Simulation summary

Compound	Space group	Case	Theory	Remark	Result	experimental value
La₃ScO₆	P2₁/m	NSP calculation	r²SCAN+U	-	calculated direct band gap 4.02 eV	-
Al9P	P4/mmm	-	r²SCAN	-	volume per atom 15.9 Å³/atom	-
Cu₂VO₅	C2/c	-	r²SCAN	the magnetic order is undecided	magnetization M 0.25 μ_B/atom	-
Er₈Lu₄C₉	I4̄2d	NSP calculation	r²SCAN	-	volume per atom 16.2 Å³/atom	-
beta-Ca2SiO4	P21/c	-	HSE06	-	calculated direct band gap 6.65 eV	-
Rh₂Sb	Fm3̄m	temperature: melting, phases: both	ab initio molecular dynamics (r²SCAN, at a learned potential's melting point)	-	solid-phase volume V_s at the calculated T_m (AIMD) 18.54 Å³/atom	-
TaMn₂B₄	Immm	-	r²SCAN	-	ρ 8.99 g/cm³; energy above the lowest-energy combination of other phases -13 meV per atom; cohesive energy (E_coh) 6.20 eV atom⁻¹; DOS(E_F) 0.24 per eV per atom	-
CsAu	I4₁md	-	r²SCAN	-	magnetization M 0.00 μ_B/atom	-
Al₂NbO₅	P1̄	NSP calculation	r²SCAN	-	volume per atom 10.0 Å³/atom	-
Ba4TiNb3O12	Im-3m	-	r²SCAN	-	ρ 6.55 g/cm³; energy above the lowest-energy combination of other phases 2 meV per atom; cohesive energy (E_coh) 6.51 eV atom⁻¹; DOS(E_F) 0.25 per eV per atom	-
Ag2ZnI4	I-4	(105) surface	r²SCAN	-	γ_surf 0.16 J/m²	-
YTiNi	P4/nmm	-	r²SCAN	-	calculated bandgap 0.00 eV	-
MoSiO₅	P4/n	-	HSE06	-	calculated direct band gap 3.88 eV	-
GaF3	R-3c	-	r²SCAN	-	G 51 GPa; Young's modulus 110 GPa	-
VZn₃	P4/mmm	-	r²SCAN	-	site magnetic moment (max.) 1.69 μ_B; J_s 0.00 T; magnitude of the spin polarisation P at the Fermi energy 0.00 %; energetic preference for ferromagnetism over the lowest-lying alternative ordering -73 meV per magnetic atom	-
Fe₆Be₂₇B₄	R3̄m	-	r²SCAN	-	enthalpy of formation -0.10 eV atom⁻¹	-
Y3RuSb4	Pbcm	-	r²SCAN+rVV10	-	ρ 6.69 g/cm³; energy above the lowest-energy combination of other phases 72 meV per atom; cohesive energy (E_coh) 4.90 eV atom⁻¹; DOS(E_F) 0.32 per eV per atom	-
ZrNb2Fe5	P63mc	(0001) surface	r²SCAN	-	γ_surf 2.47 J/m²	-
NbVS₃	P1̄	-	r²SCAN+rVV10	-	volume per atom 17.3 Å³/atom	-
monoclinic GaTe	C2/m	-	r²SCAN	-	enthalpy of formation -0.45 eV atom⁻¹	formation enthalpy -78.8 kJ/mol (298 K, calorimetry)
NiIr₂O₆	P321	-	r²SCAN	-	enthalpy of formation -0.92 eV atom⁻¹	-
SrPd₂Ge₂	I4/mmm	-	r²SCAN	-	volume per atom 19.9 Å³/atom	-
YNi₂	P6₃/mmc	-	r²SCAN	-	G 45 GPa; Young's modulus 121 GPa	-
NaNbO₃	Pna2₁	-	r²SCAN	-	ρ 4.60 g/cm³; energy above the lowest-energy combination of other phases -48 meV per atom; cohesive energy (E_coh) 5.95 eV atom⁻¹	NaNbO3 (orthorhombic, Pbcm): density 4.55 g/cm³
Pd2Cu2H	Cmce	-	r²SCAN	-	magnetization M 0.00 μ_B/atom	-
SmScRu2Si2	P4/nmm	-	r²SCAN	-	B_0 103 GPa	-
Mo₄Co₄Si₇	I4/mmm	NSP calculation	r²SCAN	-	enthalpy of formation -0.43 eV atom⁻¹	-
Cu5Ti5Ta4NbO25	C2/m	-	HSE06	-	calculated bandgap 2.15 eV	-
ThFe₂GeC	Cmcm	double counting: fixed, bands: r2scan, kelvin: 600	r²SCAN+DMFT at 600 K with a fixed double counting	-	magnetic-ion share of the DMFT DOS at the gap edge where that share is smaller (0 if gapless or if a wide band sets the gap) 0.00 %	-
Fe₃Al₄Si	C2/c	-	r²SCAN	-	ρ 4.86 g/cm³; energy above the lowest-energy combination of other phases 235 meV per atom; cohesive energy (E_coh) 4.16 eV atom⁻¹; DOS(E_F) 0.36 per eV per atom	-
Sc₇Si₃	P6₃mc	-	r²SCAN	-	site magnetic moment (max.) 0.14 μ_B; J_s 0.05 T; magnitude of the spin polarisation P at the Fermi energy 26 %; energetic preference for ferromagnetism over the lowest-lying alternative ordering 5 meV per magnetic atom	-
MgSn3As2Br2	R3m	-	r²SCAN+rVV10	-	ρ 5.09 g/cm³; energy above the lowest-energy combination of other phases 187 meV per atom; cohesive energy (E_coh) 3.17 eV atom⁻¹; DOS(E_F) 0.01 per eV per atom	-